Crystal; Symmetry; experiment; Theory; Result
ZnMnGa₄S₈; P-4; -; r²SCAN+rVV10; "modulus of rigidity 29 GPa; modulus of elasticity 72 GPa"
ScPtSn; P-62c; -; PBEsol; computed band gap Eg 0.00 eV
G-La₂Si₂O₇; -; -; HSE06; "computed smallest direct band-gap energy Eg,dir 6.94 eV; computed Eg (with SOC) 6.94 eV"
LaAg₄Si₂; Cmmm; -; r2SCAN; "density 7.78 g/cm³; decomposition energy (negative if stable) 37 meV/atom; atomization energy per atom 3.85 eV atom⁻¹; N(EF) 0.34 per eV per atom"
chalcopyrite MgSiP₂; -; -; r²SCAN's bands fitted to HSE06's (with spin-orbit coupling); HSE06+SOC band gap of the bands used 2.00 eV
CdZn₃Au₂Ga₂S₈; P1; -; HSE06; HSE06 BTE lattice thermal conductivity κL in the best-conducting direction at 300 K 0.44 W/mK
CsNdCdTe₃; Cmcm; density 5.596 g/cm³ (orthorhombic, X-ray density); r2SCAN; density 5.35 g/cm³
Ba₃Fe₂O₆; R-3; -; r2SCAN; "maximum local magnetic moment 3.52 μB; saturation magnetization 0.00 T; energy by which FM order is favored over the best competing order -244 meV per magnetic atom"
Hf₆ON; R-3; -; r²SCAN+rVV10; "density 13.38 g/cm³; decomposition energy (negative if stable) 0 meV/atom; atomization energy per atom 7.27 eV atom⁻¹; N(EF) 0.36 per eV per atom"
Bi₂SbTe₃; P-3m1; -; rev-vdW-DF2; "density 7.48 g/cm³; decomposition energy (negative if stable) 6 meV/atom; N(EF) 0.02 per eV per atom"
MgTa2O6; Pc; -; Boltzmann equation in r²SCAN+U; "r2SCAN+U coherence fraction κC/(κP + κC) at 300 K 6.47 %; κL,max/κL,min at 300 K from the r²SCAN+U phonon BTE 1.71; r2SCAN+U BTE phonon thermal conductivity κph in the direction of poorest heat conduction at 300 K 5.02 W/mK; mean phonon Γ/ω (r2SCAN+U, 300 K) 2.1 %; directionally averaged κL at 300 K (BTE, r2SCAN+U) 6.89 W/mK"
MgHf₂N₃; Pnma; -; r²SCAN, from the Fermi surface; mean intraband plasma frequency 4.89 eV